DFT results

4H-ZnSe
functional: DFT-PBE
m<sub>e</sub>*: 0.09 m_e
observed: ZnSe (F-43m): electron mass 0.14 m_e (298 K)

chalcopyrite ZnGeAs<sub>2</sub>
functional: DFT-r2SCAN
m<sub>e</sub>*: 0.04 m_e

ScAlB2N4 [P3m1], 1 + 1 superlattice
functional: DFT-PBE
m<sub>e</sub>*: 1.19 m_e

trigonal ordered ZnTe<sub>0.25</sub>S<sub>0.25</sub>Se<sub>0.5</sub> [P3m1, No. 156], superlattice with 3/3 periodicity
functional: rev-vdW-DF2
remark: doubtful: the gap is so narrow that the bands may be inverted
m<sub>e</sub>*: 0.10 m_e

trigonal ordered Al<sub>0.5</sub>Ga<sub>0.5</sub>N [P3m1, No. 156], superlattice with 1/1 periodicity
functional: DFT (LDA)
m<sub>e</sub>*: 0.23 m_e

AlInPBr [Pm], 2 + 2 superlattice
functional: DFT-PBEsol
m<sub>e</sub>*: 0.34 m_e

InGa2AlAs2P2 [Pm], 1 + 1 superlattice
functional: DFT-PBEsol
m<sub>e</sub>*: 0.08 m_e

orthorhombic Sc<sub>4</sub>AlGaN<sub>6</sub> [Pmmn, No. 59], superlattice with 2/2 periodicity
functional: DFT-PBE
m<sub>e</sub>*: 0.35 m_e

tetragonal La<sub>2</sub>ScAlO<sub>6</sub> [P4/mmm, No. 123], superlattice with 2/2 periodicity
functional: DFT-r2SCAN
m<sub>e</sub>*: 0.65 m_e

InGaS2 [Pmn21]
functional: DFT-PBEsol
m<sub>e</sub>*: 0.27 m_e

Cd3STe2 [Imm2]
functional: RPBE
m<sub>e</sub>*: 0.09 m_e

orthorhombic ordered Ba<sub>0.5</sub>Sr<sub>0.5</sub>TiO<sub>3</sub> [Pmma, No. 51], superlattice with 2/2 periodicity
functional: DFT-PBE
m<sub>e</sub>*: 0.57 m_e

orthorhombic ordered Si<sub>0.5</sub>Ge<sub>0.5</sub>S<sub>2</sub> [Pccm, No. 49], superlattice with 1/1 periodicity
functional: DFT (LDA)
m<sub>e</sub>*: 0.63 m_e

triclinic ordered Ge<sub>0.5</sub>Sn<sub>0.25</sub>Si<sub>0.25</sub>O<sub>2</sub> [P1, No. 1], superlattice with 2/2 periodicity
functional: RPBE
m<sub>e</sub>*: 0.63 m_e

orthorhombic ordered Hg<sub>0.5</sub>Mg<sub>0.5</sub>Se<sub>0.5</sub>Te<sub>0.5</sub> [Pmm2, No. 25]
functional: DFT-PBE
m<sub>e</sub>*: 0.06 m_e

tetragonal GaBIn<sub>2</sub>P<sub>4</sub> [P-4m2, No. 115], superlattice with 3/3 periodicity
functional: DFT-PBE
remark: doubtful
m<sub>e</sub>*: 0.17 m_e

trigonal ordered W<sub>0.5</sub>Mo<sub>0.5</sub>SeTe [P3m1, No. 156]
functional: rev-vdW-DF2
m<sub>e</sub>*: 0.50 m_e

tetragonal ordered MgTe<sub>0.5</sub>Se<sub>0.5</sub> [P4/mmm, No. 123], superlattice with 1/1 periodicity
functional: DFT-PBEsol
m<sub>e</sub>*: 0.22 m_e

cubic TiPtSi [F-43m, No. 216]
functional: DFT-PBE
m<sub>e</sub>*: 0.54 m_e

Ga2AsP [P-4m2]
functional: DFT-PBE
m<sub>e</sub>*: 0.05 m_e

monoclinic ordered SnPbSSe<sub>0.5</sub>Te<sub>0.5</sub> [Pm, No. 6], superlattice with 2/2 periodicity
functional: DFT-PBEsol
remark: doubtful: the gap is so narrow that the bands may be inverted
m<sub>e</sub>*: 0.47 m_e

La2Br3Cl3 [P-3], 2 + 2 superlattice
functional: DFT-PBEsol
remark: doubtful
m<sub>e</sub>*: 7.38 m_e

orthorhombic Li<sub>2</sub>AgAuPd<sub>2</sub>O<sub>4</sub> [Pmm2, No. 25], superlattice with 1/1 periodicity
functional: DFT (LDA)
m<sub>e</sub>*: 0.71 m_e

orthorhombic Ga<sub>3</sub>SbPAs [Pmm2, No. 25], superlattice with 1/1 periodicity
functional: PBEsol+D3(BJ)
m<sub>e</sub>*: 0.04 m_e

calcite-type GaBO<sub>3</sub>
functional: DFT-PBEsol
m<sub>e</sub>*: 0.57 m_e

PbSiC2 [P63mc]
functional: PBE+D3(BJ)
m<sub>e</sub>*: 0.29 m_e

tetragonal NaAgCl<sub>2</sub> [P4/mmm, No. 123], superlattice with 1/1 periodicity
functional: DFT-PBEsol
m<sub>e</sub>*: 0.29 m_e

rhombohedral PbCdSeS [R3m, No. 160]
functional: DFT-PBEsol
m<sub>e</sub>*: 0.21 m_e

monoclinic ordered Cd<sub>0.75</sub>Zn<sub>0.25</sub>Te<sub>0.25</sub>S<sub>0.25</sub>Se<sub>0.5</sub> [Pm, No. 6], superlattice with 2/2 periodicity
functional: mBJ
remark: doubtful: the cells may differ in a second way, such as a distortion that only some of them made, so their differences needn't come from the stated change
m<sub>e</sub>*: 0.19 m_e

AlGaPAs [P-4m2], 2 + 2 superlattice
functional: DFT-PBEsol
m<sub>e</sub>*: 0.30 m_e

tetragonal Cs<sub>2</sub>CdPbBr<sub>6</sub> [P4/mmm, No. 123], superlattice with 1/1 periodicity
functional: PBEsol+D3
m<sub>e</sub>*: 0.30 m_e

monoclinic ordered Hf<sub>0.5</sub>Zr<sub>0.5</sub>SnO<sub>4</sub> [P2<sub>1</sub>, No. 4], superlattice with 2/2 periodicity
functional: DFT-PBEsol
m<sub>e</sub>*: 0.39 m_e